1. Ag3Li3Ga2 (P-6m2, No. 187): PBEsol mass per unit volume 6.453 g/cc, average nearest-neighbour interatomic distance 2.772 angstrom, cell parameter a 5.666 angstrom, cell length c 4.479 angstrom, Li-site bond length averaged over the 12 nearest neighbours 2.803 angstrom
2. GeMo3C3Sn (P3m1): PBE mass per unit volume 6.781 g/cc, average nearest-neighbour interatomic distance 2.096 angstrom, cell parameter a 3.492 angstrom, cell length c 11.95 angstrom, mean distance between the Mo site and its first-shell neighbors 2.036 angstrom
3. TaMoN2 (P-6m2, No. 187): PBEsol mass per unit volume 12.28 g/cc, average nearest-neighbour interatomic distance 2.192 angstrom, cell parameter a 2.893 angstrom, cell length c 5.688 angstrom, Mo-site bond length averaged over the 6 nearest neighbours 2.190 angstrom
4. TaSiC2 (P3m1): PBE mass per unit volume 7.817 g/cc, average nearest-neighbour interatomic distance 1.976 angstrom, cell parameter a 3.221 angstrom, cell length c 11.02 angstrom, Ta-site bond length averaged over the 4 nearest neighbours 2.078 angstrom
5. TiSiO4 (Cmmm): PBE mass per unit volume 4.138 g/cc, average nearest-neighbour interatomic distance 1.840 angstrom, cell parameter a 6.295 angstrom, lattice parameter b 6.360 angstrom, cell length c 2.805 angstrom, Si-site bond length averaged over the 6 nearest neighbours 1.823 angstrom
6. Ba2BiNbO6 (P4/mmm, No. 123): PBE mass per unit volume 6.876 g/cc, average nearest-neighbour interatomic distance 2.271 angstrom, cell parameter a 4.331 angstrom, cell length c 8.658 angstrom, Ba-site bond length averaged over the 12 nearest neighbours 3.065 angstrom
7. MoGa (Cmcm): r2SCAN mass per unit volume 9.142 g/cc, average nearest-neighbour interatomic distance 2.587 angstrom, cell parameter a 2.737 angstrom, lattice parameter b 10.05 angstrom, cell length c 4.377 angstrom, Ga-site bond length averaged over the 2 nearest neighbours 2.593 angstrom
8. NaMnH3 (Pm-3m, No. 221): PBEsol (remark: not the ground state) mass per unit volume 2.668 g/cc, average nearest-neighbour interatomic distance 2.000 angstrom, cell parameter a 3.693 angstrom, Na-site bond length averaged over the 12 nearest neighbours 2.612 angstrom
9. PbWSe4 (P2/m, No. 10): rev-vdW-DF2 mass per unit volume 7.949 g/cc, average nearest-neighbour interatomic distance 2.596 angstrom, cell parameter a 5.736 angstrom, lattice parameter b 3.525 angstrom, cell length c 7.341 angstrom, angle between the a and c axes of the conventional cell 95.84 °
10. CuS (P63mc): r2SCAN+D3(BJ) mass per unit volume 4.703 g/cc, average nearest-neighbour interatomic distance 2.217 angstrom, cell parameter a 3.549 angstrom, cell length c 6.189 angstrom, shortest Cu nearest-neighbor distance 2.217 angstrom [experimental value: CuS (P63/mmc): density 4.76 g/cm³]
11. ordered BaHg0.5Cd0.5O2 (P4/mmm, No. 123): PBEsol mass per unit volume 6.612 g/cc, average nearest-neighbour interatomic distance 2.235 angstrom, cell parameter a 4.239 angstrom, cell length c 9.108 angstrom, Cd-site bond length averaged over the 4 nearest neighbours 2.119 angstrom
12. Co3Fe (Pm-3m, No. 221): PBE mass per unit volume 8.696 g/cc, average nearest-neighbour interatomic distance 2.504 angstrom, cell parameter a 3.542 angstrom, Co-site bond length averaged over the 12 nearest neighbours 2.504 angstrom